First-principles data

According to scalar-relativistic r²SCAN, a free pair of neutral lithium and vanadium atoms (lowest electronic state identified) has an energy gap between the two lowest electronic configurations found at 1.8 Å of 0.02 eV, an energy gap between the two lowest electronic configurations found at 2 Å of 0.23 eV and an energy gap between the two lowest electronic configurations found at 2.2 Å of 0.39 eV.
At the scalar-relativistic r²SCAN level, a free pair of neutral sodium and silver atoms (lowest electronic state identified) shows an energy gap between the two lowest electronic configurations found at 0.5 Å of 0.57 eV, an energy gap between the two lowest electronic configurations found at 0.8 Å of 0.95 eV, an energy gap between the two lowest electronic configurations found at 0.9 Å of 0.52 eV, an energy gap between the two lowest electronic configurations found at 1 Å of 0.05 eV, an energy gap between the two lowest electronic configurations found at 1.1 Å of 0.24 eV and an energy gap between the two lowest electronic configurations found at 1.2 Å of 0.75 eV.
According to scalar-relativistic r²SCAN, a free pair of neutral ruthenium and lead atoms (lowest electronic state identified) has an energy gap between the two lowest electronic configurations found at 0.4 Å of 0.02 eV, an energy gap between the two lowest electronic configurations found at 0.45 Å of 0.40 eV, an energy gap between the two lowest electronic configurations found at 0.5 Å of 0.78 eV, an energy gap between the two lowest electronic configurations found at 1 Å of 0.08 eV, an energy gap between the two lowest electronic configurations found at 1.1 Å of 0.59 eV and an energy gap between the two lowest electronic configurations found at 1.2 Å of 0.36 eV.
According to scalar-relativistic r²SCAN, a free pair of neutral phosphorus and ruthenium atoms (lowest electronic state identified) has an energy gap between the two lowest electronic configurations found at 1 Å of 0.79 eV, an energy gap between the two lowest electronic configurations found at 1.1 Å of 0.18 eV, an energy gap between the two lowest electronic configurations found at 1.2 Å of 0.40 eV, an energy gap between the two lowest electronic configurations found at 1.3 Å of 0.88 eV, an energy gap between the two lowest electronic configurations found at 1.4 Å of 0.75 eV and an energy gap between the two lowest electronic configurations found at 1.5 Å of 0.37 eV.
At the scalar-relativistic r²SCAN level, an isolated pair of neutral Br and Re atoms (lowest electronic state found) shows an energy gap between the two lowest electronic configurations found at 0.45 Å of 0.59 eV, an energy gap between the two lowest electronic configurations found at 0.5 Å of 1 eV, an energy gap between the two lowest electronic configurations found at 0.6 Å of 0.91 eV, an energy gap between the two lowest electronic configurations found at 0.7 Å of 0.88 eV, an energy gap between the two lowest electronic configurations found at 0.8 Å of 0.84 eV and an energy gap between the two lowest electronic configurations found at 0.9 Å of 0.82 eV.
At the scalar-relativistic r²SCAN level, a free pair of neutral tungsten and lead atoms (lowest electronic state identified) shows an energy gap between the two lowest electronic configurations found at 2.4 Å of 0.37 eV and an energy gap between the two lowest electronic configurations found at 2.6 Å of 0.61 eV.
At the scalar-relativistic r²SCAN level, an isolated pair of neutral Ga and Ta atoms (lowest electronic state found) shows an energy gap between the two lowest electronic configurations found at 1.1 Å of 0.58 eV, an energy gap between the two lowest electronic configurations found at 1.2 Å of 0.22 eV, an energy gap between the two lowest electronic configurations found at 1.3 Å of 0.29 eV, an energy gap between the two lowest electronic configurations found at 1.4 Å of 0.74 eV, an energy gap between the two lowest electronic configurations found at 1.5 Å of 0.91 eV and an energy gap between the two lowest electronic configurations found at 1.6 Å of 0.72 eV.
According to scalar-relativistic r²SCAN, a free pair of neutral oxygen and calcium atoms (lowest electronic state identified) has an energy gap between the two lowest electronic configurations found at 0.45 Å of 0.36 eV, an energy gap between the two lowest electronic configurations found at 0.5 Å of 0.63 eV, an energy gap between the two lowest electronic configurations found at 0.6 Å of 0.74 eV, an energy gap between the two lowest electronic configurations found at 0.7 Å of 0.39 eV, an energy gap between the two lowest electronic configurations found at 0.8 Å of 0.60 eV and an energy gap between the two lowest electronic configurations found at 0.9 Å of 0.85 eV.
According to scalar-relativistic r²SCAN, a free pair of neutral rubidium and ruthenium atoms (lowest electronic state identified) has an energy gap between the two lowest electronic configurations found at 0.35 Å of 0.36 eV, an energy gap between the two lowest electronic configurations found at 1.1 Å of 0.26 eV, an energy gap between the two lowest electronic configurations found at 1.2 Å of 0.97 eV, an energy gap between the two lowest electronic configurations found at 1.3 Å of 0.72 eV, an energy gap between the two lowest electronic configurations found at 1.4 Å of 0.07 eV and an energy gap between the two lowest electronic configurations found at 1.5 Å of 0.38 eV.
At the scalar-relativistic r²SCAN level, a free pair of neutral antimony and iridium atoms (lowest electronic state identified) shows an energy gap between the two lowest electronic configurations found at 0.45 Å of 0.27 eV, an energy gap between the two lowest electronic configurations found at 0.5 Å of 0.28 eV, an energy gap between the two lowest electronic configurations found at 0.6 Å of 0.77 eV, an energy gap between the two lowest electronic configurations found at 0.7 Å of 0.93 eV, an energy gap between the two lowest electronic configurations found at 0.8 Å of 0.99 eV and an energy gap between the two lowest electronic configurations found at 1 Å of 0.95 eV.
At the scalar-relativistic r²SCAN level, a free pair of neutral scandium and iridium atoms (lowest electronic state identified) shows an energy gap between the two lowest electronic configurations found at 0.3 Å of 0.44 eV, an energy gap between the two lowest electronic configurations found at 0.35 Å of 0.63 eV, an energy gap between the two lowest electronic configurations found at 0.4 Å of 0.83 eV, an energy gap between the two lowest electronic configurations found at 0.45 Å of 0.75 eV, an energy gap between the two lowest electronic configurations found at 0.5 Å of 0.01 eV and an energy gap between the two lowest electronic configurations found at 0.6 Å of 0.88 eV.
At the scalar-relativistic r²SCAN level, a free pair of neutral oxygen and niobium atoms (lowest electronic state identified) shows an energy gap between the two lowest electronic configurations found at 0.15 Å of 0.64 eV, an energy gap between the two lowest electronic configurations found at 0.3 Å of 0.48 eV, an energy gap between the two lowest electronic configurations found at 0.35 Å of 0.38 eV, an energy gap between the two lowest electronic configurations found at 0.4 Å of 0.64 eV, an energy gap between the two lowest electronic configurations found at 0.45 Å of 0.84 eV and an energy gap between the two lowest electronic configurations found at 0.5 Å of 0.82 eV.
At the scalar-relativistic r²SCAN level, a free pair of neutral phosphorus and lutetium atoms (lowest electronic state identified) shows an energy gap between the two lowest electronic configurations found at 1.5 Å of 0.09 eV, an energy gap between the two lowest electronic configurations found at 1.6 Å of 0.14 eV, an energy gap between the two lowest electronic configurations found at 1.8 Å of 0.47 eV, an energy gap between the two lowest electronic configurations found at 2 Å of 0.70 eV and an energy gap between the two lowest electronic configurations found at 2.2 Å of 0.50 eV.
According to scalar-relativistic r²SCAN, a free pair of neutral yttrium and lutetium atoms (lowest electronic state identified) has an energy gap between the two lowest electronic configurations found at 2.6 Å of 0.23 eV.
At the scalar-relativistic r²SCAN level, a free pair of neutral zirconium and gold atoms (lowest electronic state identified) shows an energy gap between the two lowest electronic configurations found at 1.1 Å of 0.04 eV, an energy gap between the two lowest electronic configurations found at 1.2 Å of 0.16 eV, an energy gap between the two lowest electronic configurations found at 1.3 Å of 0.23 eV, an energy gap between the two lowest electronic configurations found at 1.4 Å of 0.03 eV, an energy gap between the two lowest electronic configurations found at 1.5 Å of 0.02 eV and an energy gap between the two lowest electronic configurations found at 1.6 Å of 0.02 eV.
At the scalar-relativistic r²SCAN level, a free pair of neutral aluminum and potassium atoms (lowest electronic state identified) shows an energy gap between the two lowest electronic configurations found at 2.8 Å of 0.10 eV.